| Formula | Case | Method | Remark | Stable charge state q at EF = EV (Al0.25Ga0.75N) [e] | Charge state with the lowest formation energy for EF at the CBM of Al0.25Ga0.75N [e] |
|---|---|---|---|---|---|
| Si dangling bond with three N back-bonds plus an added F atom near the interface between Si3N4 and the polar faces of Al0.25Ga0.75N | 1.0 Å into the amorphous Si3N4 from interface 2, the N face, (000-1), of Al0.25Ga0.75N against Si3N4 | TASK | one site in one model; shallow levels aren't counted; a lower structure may be missing; the carrier is trapped on other atoms nearby | 1 | 0.00 |
| an Al vacancy near the interface of SiO2 on the polar faces of Al0.25Ga0.75N | 3.9 Å into the Al0.25Ga0.75N from interface 2, the N face, (000-1), of Al0.25Ga0.75N against SiO2, at a site bonded to 4 N | DFT-HSE06 | one site in one model; shallow levels aren't counted; the defect moves or rebonds away from this site | 4 | -3 |